DFT results

According to AM05, a sheet of WSn3S7Se (remark: doubtful) has a workfunction of 5.64 eV.